DFT results

* low-density amorphous InGaZnO4 (4.75 g/cm³), O atom (neighbours In at 2.09 Å (which has 5 O), In at 2.14 Å (5 O), In at 2.22 Å (5 O), In at 2.32 Å (5 O); 2.66 Å from the defect) at an O vacancy (charge +2; the missing O was bonded to 3 In; nearest metals In at 2.3 Å, In at 2.5 Å, In at 2.7 Å, Ga at 3.2 Å and Ga at 3.6 Å): LAK with a full core hole on r2SCAN geometries (remark: such values missed their lab check; a learned potential made the glass) O K-edge onset energy relative to that of the same atom in the defect-free cell -0.20 eV, ΔE_centroid (O K-edge XAS, relative to the same atom without the defect) -0.27 eV
* (2×1)-reconstructed Si(100) carrying one F on every dimer atom, etch step (*Si)SiF3 + *Ge-F → *Si + *Ge + SiF4(g) (SiF4 leaving, with a neighbour's F; once the site has reacted with 2 F2; Ge in place of one of the site's Si neighbours), cell area 1.18 nm²: HSE06-D3(BJ)//r2SCAN+rVV10 (remark: not checked against measurements) ΔE_rxn before desorption of the products -0.39 eV
* amorphous Al2O3 with 7.2 OH per nm², O atom (bonded to C, and to Al of the surface) of intact adsorbed hexafluoroacetylacetone (enol), coverage 0.90 per nm²: r2SCAN ΔSCF on r2SCAN+rVV10 geometries (remark: not checked against measurements; one small patch, and a learned potential made the glass; the surface is metastable, as it has a lower form) core-level O 1s binding-energy shift (relative to O bonded to C in gaseous Hhfac) -1.20 eV, initial-state part of the O 1s shift (relative to O bonded to C in gaseous Hhfac) -0.31 eV, final-state (screening) part of the O 1s shift (relative to O bonded to C in gaseous Hhfac) -0.89 eV
* adsorbate-free Ru (0001) facet, Br atom (bonded to Hf, and to Ru of the surface; one of 2 alike) of intact adsorbed HfBr4, adsorbed at a surface density of 0.99 × 10¹⁴ per cm²: r2SCAN ΔSCF on r2SCAN+rVV10 geometries (remark: its lab check passed, but had no case like this) BE(Br 3d5/2) relative to the Fermi edge with single-line experimental calibration 69.27 eV
* fivefold site of ScF3(100), reaction Sc* + 3 F* + 2 SiCl4(g) → Sc vacancy + ScFCl2(g) + 2 SiFCl3(g) at a top Sc atom (originally bonded to 5 F), cell area 1.62 nm²: rev-vdW-DF2//r2SCAN+rVV10 (remark: r2SCAN+rVV10 missed its lab check on which materials etch; the vacancy's form may be peculiar to r2SCAN+rVV10) overall ΔE per removed atom 4.42 eV
* the reaction Ta(CH3)* → Ta* + CH3* on Si-terminated TaSi2(10-12): harmonic transition-state theory on r2SCAN+rVV10//rev-vdW-DF2 (remark: the same calculation in rev-vdW-DF2 missed its lab check on barriers; an earlier saddle may be higher; no saddle, and the path may rise further) log10 of the forward rate coefficient in s⁻¹ at 200 °C 5.7, log10 of the forward rate coefficient in s⁻¹ at 300 °C 6.7, log10 of the forward rate coefficient in s⁻¹ at 400 °C 7.4, log10 of the reverse rate constant in s⁻¹ at 300 °C, per site at unit coverages 12.3
* SiMeCl3 adsorbed on β-Si3N4(0001) with 6.0 NH2 and 6.0 NH per nm², coverage 0.67 × 10¹⁴ cm⁻², molecular state: r2SCAN+rVV10 (remark: not checked against measurements) E_ads (negative for stable adsorption) -0.44 eV
* a free-standing (001) film of 5 cation layers cut from antipolar orthorhombic (Pbca) Hf0.5Zr0.5O2, indexed on a 10.0 × 5.2 × 5.1 Å cell, Hf and Zr in alternate planes, bare: PBEsol on r2SCAN+rVV10 geometries (remark: not checked against measurements) surface energy γ (mean of both faces) 1.8 J/m^2, energy with respect to the bulk monoclinic (P21/c) phase 622.7 meV per cation, energy of the parent bulk crystal relative to the bulk monoclinic (P21/c) phase 41.1 meV per cation, vacuum-level difference ΔE_vac between the two sides (absolute value) 0.00 eV
* hydroxylated α-cristobalite SiO2(101) (4.9 OH/nm², single silanols), etch step (*O)Si(OH)3 + H3PO4(g) → *OH + Si(OH)3(OPO(OH)2)(g) (H3PO4 breaking the last Si-O back bond; once the site has reacted with 2 H2O), in-plane cell area of 1.63 nm²: RPBE//r2SCAN+rVV10 (remark: r2SCAN+rVV10 missed its lab check on barriers; a better way to the gas may need less) overall energy barrier (largest increase from any state to a subsequent one, including desorption) 2.14 eV
* removal of one neutral NH2 fragment from the free TaCl2(NH2)⁻ ion to leave TaCl2⁻: ωB97M-V//ωB97X-D3(BJ) (remark: not checked against measurements; a ground state's spin is unsure) reaction energy for dissociation at 0 K 3.69 eV
* Mg-substituted GaN(0001) (one Mg at the closest equivalent top-layer position with no bond to the reaction site, surface otherwise H-covered), reaction NH3(g) + CH3* → NH2* + CH4(g) (exchange with a surface group; the molecule's H atom bonds to the surface group's C atom, and the rest of the molecule stays on the surface) at a surface Ga atom, H on 3 of every 4 surface atoms, including a neighbouring Ga, 1.05 nm² slab cell: HSE06-D3(BJ)//r2SCAN+rVV10 (remark: not checked against measurements; other bonds change too; the surface rearranged as it relaxed) energy of adsorption before reaction, with negative values for bound states -0.60 eV, net reaction energy including product desorption, from separated reactants to separated products -0.48 eV, reaction energy ΔE, separated reactants → adsorbed products (before desorption) -0.70 eV, energy cost of desorbing the gaseous product from the surface 0.22 eV
* h-boron nitride in P63/mmc, No. 194, interstitial C atom (C_i): HSE (remark: a lower state may be missing; this method missed its lab check on levels) PL band width W(300 K) for electron capture by the 0 state 0.65 eV
* m-zirconia, Ge replacing Zr (GeZr), lowest formation energy configuration for each q: r²SCAN (remark: not checked against measurements) transition level ε(2-/0) measured from the VBM 3.04 eV, rate of change with pressure of E_T − E_V for the (0/-2) level 46 meV/GPa, pressure coefficient of the energy separation from the (0/-2) level up to the CBM -45 meV/GPa
* fluorinated β-Ga2O3(010), with 11.6 F per nm², top Ga atom (originally bonded to 3 F and 2 O) carrying 1 dmae (the surface has 1 F fewer; dmae = 2-dimethylaminoethoxide), 1.37 nm² cell: r2SCAN+rVV10 (remark: the surface is metastable, as it has a lower form) Bader charge q of the gallium atom 2.02 e, total ligand charge from Bader analysis -0.41 e, Δz(Ga), outward positive 0.26 Å, shortest bond distance from the Ga atom to the surface 1.92 Å, residual coordination number of the Ga atom to the surface 4
* aminated monoclinic-phase HfO2(001) whose surface holds 3.8 bridging NH2 and 3.8 bridging OH per nm², etch step *Hf + *OH + HCl(g) + H2O(g) → *Hf-Cl + H2O(g) + H2O(g) (HCl turning OH into H2O, with H2O as the proton's relay), cell area 1.06 nm²: ωB97M-V//r2SCAN+rVV10 (remark: not checked against measurements; other bonds change too; the surface is metastable, as it has a lower form) reaction energy ΔE = E(separated products) − E(separated reactants) 0.82 eV, reaction energy before product desorption, relative to the separated reactants -1.91 eV, total desorption energy of both volatile products 2.74 eV
* wurtzite zinc oxide, defect pair of an interstitial H atom and a vacancy on the O sublattice (H_i–V_O), charge +1, C3v symmetry, atom: the defect's H, with 3 Zn as neighbours: r²SCAN (remark: the H fills the vacancy) highest single-atom vibrational wavenumber with all other atoms frozen 882 1/cm, second-highest vibrational wavenumber from the single-atom partial Hessian (all other atoms frozen) 868 1/cm, lowest vibrational wavenumber from the single-atom partial Hessian (all other atoms frozen) 688 1/cm